Calculated properties

formula; symmetry; system; theory; remark; result
Ga₂GeS₅; Imm2, No. 44; temperature: 300; r2SCAN; -; "lattice thermal conductivity in its best direction at 300 K by the Boltzmann equation in r2SCAN 23.81 W/(m K); lattice thermal conductivity in r2SCAN at 300 K in the worst direction 4.79 W/(m K); ratio of the lattice thermal conductivity in r2SCAN at 300 K in the best direction to that in the worst 5.0; mean lattice thermal conductivity with one isotope of each element at 300 K by the Boltzmann equation in r2SCAN 11.95 W/(m K); mean width of the phonons, as a share of their frequency, in r2SCAN at 300 K 0.9 %; share of the lattice thermal conductivity that is tunnelling between modes at 300 K by the Boltzmann equation in r2SCAN 1 %"
K₃Sb₄O₁₀(BO₃); P1̄, No. 2; -; r²SCAN with independent particles and HSE06's gap, where absorption reaches 1 per μm; by direct transitions alone, 0.73 eV above the indirect gap; photon energy at which absorption reaches 1 per μm 4.69 eV
Li₂TlSb; Fm3̄m, No. 225; -; r²SCAN+rVV10; -; formation energy -0.46 eV per atom
Ba₂OTe; P4/nmm, No. 129; -; r²SCAN+rVV10; -; "hole mass in the lightest direction 0.37 mₑ; hole mass in the heaviest direction 5.59 mₑ; density-of-states mass of the holes 3.00 mₑ; holes' distance to the next band at their edge 0.08 eV; holes' least distance to the next band, among the states near their edge 0.00 eV; distance from the holes' edge to the other spin's 0.00 eV"
ZrAu₂Zn; P4/mmm, No. 123; -; anisotropic Eliashberg theory in PBEsol; -; superconducting temperature by anisotropic Eliashberg theory 0.9 K
KTaB₄; P6/mmm, No. 191; -; r2SCAN; -; formation energy -0.35 eV per atom
CaZr(BO3)2; R-3; -; HSE06; -; theoretical band gap 6.29 eV
SrBiI; Imm2; -; r²SCAN+rVV10; -; "density 6.63 g/cm³; cohesive energy 3.33 eV/atom; states at Fermi level 0.071 per eV per atom"